Computed values

crystal; symmetry; system; lab value; functional; result
HfZrTa2Te8; P2/m, No. 10; +2.4% strain along [010], no Poisson relaxation; -; DFT-LDA; D(E) averaged from about 0.4 eV below to about 0.4 eV above EF 0.486 states/eV per atom
MgGeO2; P4mm, No. 99; -; -; revPBE+D3(BJ); theoretical minimum direct band gap 2.116 eV
YPS4; I-4, No. 82; -; -; GW (G0W0 from LDA); theoretical minimum direct band gap 3.327 eV
Lu2InGaO6; P-3m1, No. 164; -; -; MACE-MPA-0+D3(BJ) (machine-learned potential); frequency of the lowest Γ-point optical mode (negative values denote imaginary frequencies) -124.0 cm-1
NaKNiF4; I4mm; +2.4% biaxial strain in the (001) plane, other dimensions held; -; GGA-PBEsol; net magnetic moment μ 0.29 μB per atom
NbTi2Si2Ge; P2/m, No. 10; (001) in-plane biaxial strain of +4.5%; -; r²SCAN; "longest Si–X distance (X = first-shell neighbor) 3.187 angstrom; ε⊥ (normal to the (001) plane) -3.659 %"
PtAgCu4; Pm, No. 6; (001) in-plane biaxial strain of -0.5%; -; GGA-PBEsol; "D(E) averaged from about 0.2 eV below to about 0.2 eV above EF 0.291 states/eV per atom; strain energy Es 0.795 meV/atom; mean in-plane stress σ∥ (positive = tensile) -1.669 GPa"
Cs2PdF6; Fm-3m, No. 225; -; -; GGA-PBEsol; average electron effective mass 3.13 m_e
Ga4AlP4As; Imm2, No. 44; (001) in-plane biaxial strain of -0.8%; -; GGA-PBEsol; "longest Al–X distance (X = first-shell neighbor) 2.422 angstrom; ε⊥ (normal to the (001) plane) 0.732 %"
Si2GeC; P-4m2, No. 115; -; -; GGA-PBE; "D(E) averaged from about 0.2 eV below to about 0.2 eV above EF 0.197 states/eV per atom; mean Fermi velocity ⟨vF⟩ 4.924 10⁵ m/s"
LiAuSb; P4/nmm, No. 129; -; -; MACE-MPA-0 (machine-learned potential); atomic volume 23.1 Å3/atom
B2 CsF; -; -; CsF (Fm-3m): bulk modulus 25 GPa; PBE+D3(BJ); bulk modulus K 27 GPa